Computed values

| Formula | Case | Method | Result |
|---|---|---|---|
| pair of neutral C and Ba atoms in vacuum | lowest electronic state found | scalar-relativistic r2SCAN | energy gap between the two lowest electronic configurations found at 1.8 Å 0.22 eV; energy gap between the two lowest electronic configurations found at 2 Å 0.45 eV |
| pair of neutral Mg and Nb atoms in vacuum | lowest electronic state found | scalar-relativistic r2SCAN | energy gap between the two lowest electronic configurations found at 0.2 Å 0.94 eV; energy gap between the two lowest electronic configurations found at 0.4 Å 0.62 eV; energy gap between the two lowest electronic configurations found at 0.45 Å 0.27 eV; energy gap between the two lowest electronic configurations found at 0.6 Å 0.28 eV; energy gap between the two lowest electronic configurations found at 0.7 Å 0.66 eV; energy gap between the two lowest electronic configurations found at 0.8 Å 0.42 eV |